Computed values

formula & space group & functional & average energy of the polar LO modes [meV] & ε$_∞$ (polaron model input) & static dielectric constant used in the polaron calculation \\
\hline
Be3WN4 & P-43m & r2SCAN meta-GGA & 111 & 5.82 & 12.1 \\
Li2Zn4O5 & I-4 & r2SCAN meta-GGA & 68 & 3.84 & 9.0 \\